Calculations on GdGaO3 (Pm-3m) with DFT (PBEsol) yield a largest single-site spin moment (m$_{max}$) of 6.779 Bohr magnetons and a median optical transition energy of 7.274 eV. With r²SCAN+rVV10, we obtain for C5Cl3BrOS (P21/c) a calculated min. direct gap of 3.070 eV. With r2SCAN meta-GGA, we obtain for SrPdAgAsSb (P4/nmm) (on the lattice of SrPdCuAsSb) a DOS near E$_{F}$ (about ±0.2 eV) of 0.342 states/eV per atom. With DFT-LDA, we obtain for MgLaNi$_{2}$Ga$_{2}$ (No. 164) (+2.4% biaxial strain in the (0001) plane) a cell volume per atom of 17.5 Å^3/atom. With PET-OMat-S (machine-learned potential), we obtain for MnPd$_{4}$ (No. 2) (+0.5% uniaxial strain along [010]) an E$_{strained}$ − E$_{unstrained}$ of 0.145 meV/atom and a uniaxial stress (tension positive) of 0.614 GPa. Calculations on Cu$_{2}$MnTiS$_{4}$ (No. 42) (on the lattice of Cu2MnZrS4) with HISS yield a largest single-site spin moment (m$_{max}$) of 4.573 Bohr magnetons. Calculations on TaCrIr$_{6}$ (No. 123) with r2SCAN meta-GGA yield a net spin moment of 0.20 μB/atom. Calculations on RhCu$_{2}$Al$_{4}$ (No. 65) with PET-OMat-S (machine-learned potential) yield a cell volume per atom of 14.5 Å^3/atom. With HSE06 hybrid DFT, we obtain for NiRhF$_{6}$ (No. 163) a largest single-site spin moment (m$_{max}$) of 1.790 Bohr magnetons. With HSE06 hybrid DFT, we obtain for BaAg$_{2}$GeSSe$_{3}$ (No. 8) (-2.25% uniaxial strain along [100], other dimensions held) a mean distance to the closest neighbouring atom of 2.502 Å, a minimum first-shell coordination distance d$_{min}$ of Ge of 2.209 Å and a longest Ge bond length in the first coordination shell of 2.349 Å. With DFT (PBEsol), we obtain for hexagonal close-packed Ru a DOS near E$_{F}$ (about ±0.2 eV) of 0.791 states/eV per atom and a Fermi-surface average of v$_{F}$ of 6.590 10⁵ m/s. Calculations on W$_{3}$Ru$_{4}$Ti (No. 139) with OFR2 yield a DOS near E$_{F}$ (about ±0.2 eV) of 0.751 states/eV per atom. With PBEsol+D3, we obtain for In$_{3}$Al$_{3}$P$_{4}$As$_{2}$ (No. 156) (+1% biaxial strain in the (0001) plane) an orientationally averaged effective hole mass (harmonic average) of 0.218 mₑ. With DFT (PBEsol), we obtain for ScCuSSe (No. 12) a cell volume per atom of 18.9 Å^3/atom. Calculations on Hg2ZnSTe2 (I-4m2) with Stillinger-Weber (force field) yield a cell volume per atom of 28.8 Å^3/atom. With r2SCAN meta-GGA, we obtain for BaPt$_{2}$As (No. 122) a cell volume per atom of 27.6 Å^3/atom.